First-principles data

ordered NbTe0.5Se1.5 (#156) was studied in BEEF-vdW, where its density of states within about 0.2 eV of the Fermi energy equals 0.998 states/eV per atom.

Within r2SCAN meta-GGA, La4Si3GeO14 (Pm) is found to have a crystal density of 4.693 g/cm^3, an average nearest-neighbor distance of 1.779 Å, a cell length a of 5.163 Å, a b-axis lattice constant of 8.695 Å, a cell length c of 7.669 Å and a conventional-cell β of 105.8 °.

Within AM05, ordered Mo0.5W0.5O3 (#35) is found to have a mean atomic volume of 14.0 Å³/atom.

Within LDA (VWN), ZrNbSe4 (#119) is found to have a density of states within about 0.2 eV of the Fermi energy of 0.395 states/eV per atom.

SrPt2Zn3 (#191) was studied in r2SCAN+SOC, where its formation enthalpy equals -0.64 eV per atom.

NaMoIn2F6 (#225) was studied in HISS (remark: without LO-TO splitting), where its highest phonon wavenumber at q = 0 (without LO–TO splitting) equals 538 cm^-1.

Within rVV10, GaSbOS2 (P4/nmm) is found to have a softest optical mode frequency at q = 0 (negative if unstable) of -113.3 cm^-1.

In4SOTe4 (#44) was studied in HSE06 hybrid DFT, where its crystal density equals 4.165 g/cm^3, its average nearest-neighbor distance equals 2.452 Å, its cell length a equals 7.611 Å, its b-axis lattice constant equals 7.893 Å, its cell length c equals 13.51 Å and its average distance between S and its 2 nearest neighbours equals 2.418 Å.

In2PdNi (#123) was studied in HSE06 hybrid DFT, where its calculated bandgap energy equals 0.00 eV.

HfW2N (#129) was studied in HSE06 hybrid DFT (remark: without LO-TO splitting), where its highest phonon wavenumber at q = 0 (without LO–TO splitting) equals 602 cm^-1.

Within HSE06 hybrid DFT, ordered Mg0.5Hg0.25Zn0.25S (#115) is found to have a conduction-band effective mass of 0.23 m0.

Within r2SCAN meta-GGA, RhAl2 (Cmcm) is found to have a mean atomic volume of 14.0 Å³/atom.

Within r2SCAN meta-GGA, MgHg3SSe2Te (Cm) (+1.2% biaxial strain in the (100) plane) is found to have a mean atomic volume of 29.6 Å³/atom.

Within r2SCAN meta-GGA, Mg6LaSc (#123) is found to have a phonon contribution to the basal-plane electrical resistivity at 300 K of 19.57 micro-ohm cm, a phonon-induced electrical resistivity in the c direction at 300 K of 24.29 micro-ohm cm, a dimensionless electron–phonon coupling λel-ph of 0.294 and an electron mean free path at 300 K of 8.257 nm.

Zr2RuSi2 (#71) (-0.5% uniaxial strain along [001]) was studied in PET-OMat-S (machine-learned potential) (remark: without LO-TO splitting), where its highest phonon wavenumber at q = 0 (without LO–TO splitting) equals 421 cm^-1.

Within BEEF-vdW, NbCu (#123) is found to have a bulk elastic modulus of 155 GPa.

Within HSE06 hybrid DFT, Rb3Al2GaBi3H3 (R3) (+2% uniaxial strain along [1-100]) is found to have a mean atomic volume of 28.5 Å³/atom.

Within DFT (PBEsol), ordered K0.25Rb0.75SrBi (#107) is found to have a formation enthalpy of -0.69 eV per atom.

Within r2SCAN meta-GGA, Zn3STeSe (#9) is found to have a crystal density of 5.146 g/cm^3, an average nearest-neighbor distance of 2.411 Å, a cell length a of 7.008 Å, a b-axis lattice constant of 12.13 Å, a cell length c of 6.997 Å and a conventional-cell β of 109.4 °.

Within DFT-LDA, RbNaCdO2 (C2/m) is found to have a formation enthalpy of -1.29 eV per atom.

CsRbCaI4 (#107) was studied in HLE17, where its calculated lowest direct bandgap equals 4.244 eV.

TiNbAl4 (#38) was studied in DFT (PBEsol), where its calculated bandgap energy equals 0.00 eV.

Zr2Sn2PtS10 (#164) (at 1.5 GPa) was studied in PET-OMat-S+D3(BJ) (machine-learned potential), where its softest optical mode frequency at q = 0 (negative if unstable) equals 20.61 cm^-1.

Within HSE06 hybrid DFT, PbBi2O4 (#166) is found to have a calculated bandgap energy of 2.77 eV.

C15 LaCo2 was studied in r2SCAN meta-GGA, where its density of states within about 0.2 eV of the Fermi energy equals 1.034 states/eV per atom, its spin polarization P close to the Fermi level equals -43.77 % and its maximum spin magnetic moment on a single atom equals 1.189 μ_B.

Within DFT-LDA, VSe (P63/mmc) (-2.4% biaxial strain in the (0001) plane, other dimensions held) (remark: not the ground state) is found to have a total magnetic moment per atom of 0.67 μ_B/atom.

Al5NP4 (Imm2) was studied in r2SCAN meta-GGA, where its cell length a equals 3.709 Å, its b-axis lattice constant equals 18.77 Å, its cell length c equals 5.192 Å, its crystal density equals 2.506 g/cm^3 and its average nearest-neighbor distance equals 2.186 Å.

Within r2SCAN meta-GGA, IrNi5 (#65) (-1.5% biaxial strain in the (010) plane) is found to have a distance from nickel to the furthest atom in its first coordination sphere of 2.554 Å and a strain perpendicular to the (010) plane of 1.754 %.

SrCuLaSe3 (#11) was studied in DFT (PBEsol) (remark: doubtful), where its harmonic average of the effective mass of holes over crystal directions equals 1.090 m0.

MgAl2GeN4 (Pm) was studied in PBEsol on HSE06 bands with spin–orbit coupling, where its electron mobility (directional average, 300 K) equals 669.6 cm²/(V s) and its Tr(μh)/3 at T = 300 K equals 10.73 cm²/(V s).

Within r2SCAN meta-GGA, Sr2YInAg2Se6 (#8) is found to have a Voigt–Reuss–Hill shear modulus of 24.63 GPa, a VRH Young's modulus of 64.20 GPa, a Poisson's ratio (Hill) of 0.303, a polycrystalline longitudinal sound velocity of 3.899 km/s, a transverse sound velocity vt of the polycrystalline aggregate of 2.071 km/s and a ΘD (elastic) of 233.3 K.

SrCaSi (#216) was studied in DFT-LDA, where its bulk elastic modulus equals 37 GPa.